First-principles data

| crystal | symmetry | theory | remark | highest phonon wavenumber at q = 0 (without LO–TO splitting) [1/cm] |
|---|---|---|---|---|
| InCl₂I | C2/m | r2SCAN+D3(BJ) | without LO-TO splitting | 362 |